Simulation summary

Task: estimate the HSE result for a vacancy of Ge next to interstitial F in zinc-blende SiGe [F-43m] (an ordered alloy, charge -1, spin 1, about Cs symmetry, nucleus: Si with 4 Ge at 2.39 to 2.40 Å, 2.39 Å from the atom with the most spin, mean of 2 alike) (remark: the isotropic part lacks core polarization).
Answer: isotropic ²⁹Si hyperfine coupling a -5.55 MHz and axial ²⁹Si hyperfine coupling b (A∥ = a + 2b) -1.52 MHz

Q: What does HSE give for Sc on Si's site in alpha-quartz SiO2 [P3221] (charge +1, spin 1, about C1 symmetry, nucleus: Si with 4 O at 1.59 to 1.67 Å, 3.96 Å from the atom with the most spin) (remark: a lower, rearranged state exists; the isotropic part lacks core polarization)?
A: The isotropic ²⁹Si hyperfine coupling a is 18.8 MHz and the axial ²⁹Si hyperfine coupling b (A∥ = a + 2b) is -0.60 MHz.

Q: What does DD-PBE0 on HSE06 geometries give for a single vacancy adjacent to a single vacancy in Si (charge +1, spin 1/2, about C2h symmetry, nucleus: Si with 4 Si at 2.36 Å, 5.88 Å from the atom with the most spin, mean of 2 alike) (remark: the ground state is unsure; not the lowest state that a search found; the isotropic part lacks core polarization)?
A: The isotropic ²⁹Si hyperfine coupling a is -10.1 MHz and the axial ²⁹Si hyperfine coupling b (A∥ = a + 2b) is -0.89 MHz.

Task: estimate the PBEsol on HSE06 geometries result for a Ge substitutional on Si in Si2N2O [Cmc21, no. 36] (charge -1, spin 1/2, about C1 symmetry, nucleus: Si with 1 O at 1.63 Å and 3 N at 1.69 to 1.74 Å, 3.1 Å from the atom with the most spin) (remark: this charge is never the stable one; the isotropic part lacks core polarization).
Answer: isotropic ²⁹Si hyperfine coupling a -10.5 MHz and axial ²⁹Si hyperfine coupling b (A∥ = a + 2b) -1.24 MHz

Task: estimate the PBEsol on HSE06 geometries result for F on C's site next to P on Si's site in 4H-SiC [P63mc] (4H polytype, charge +1, spin 1/2, on the hexagonal site of Si and the quasi-cubic site of C, about C1 symmetry, nucleus: Si with 4 C at 1.88 to 1.90 Å, 2.96 Å from the atom with the most spin) (remark: the isotropic part lacks core polarization).
Answer: isotropic ²⁹Si hyperfine coupling a -19.1 MHz and axial ²⁹Si hyperfine coupling b (A∥ = a + 2b) -1.60 MHz

Q: What does DD-PBE0 on HSE06 geometries give for Si on the N site adjacent to a vacant N site in β-Si3N4 (charge -3, spin 1/2, on the N site with 3 Si at a mean 1.74 Å and the N site with 3 Si at a mean 1.74 Å, about C1 symmetry, nucleus: Si with 4 N at 1.69 to 1.75 Å, 5.23 Å from the atom with the most spin) (remark: the isotropic part lacks core polarization)?
A: The isotropic ²⁹Si hyperfine coupling a is -50.2 MHz and the axial ²⁹Si hyperfine coupling b (A∥ = a + 2b) is -2.21 MHz.

Q: What does PBEsol on HSE06 geometries give for Si on In's site next to interstitial O in bixbyite In2O3 [Ia-3] (charge +2, spin 1/2, on the In site with 6 O at a mean 2.19 Å, about C1 symmetry, nucleus: Si with 6 O at 1.73 to 1.92 Å, part of the defect, 1.87 Å from the atom with the most spin) (remark: the isotropic part lacks core polarization)?
A: The isotropic ²⁹Si hyperfine coupling a is 13.9 MHz and the axial ²⁹Si hyperfine coupling b (A∥ = a + 2b) is -0.29 MHz.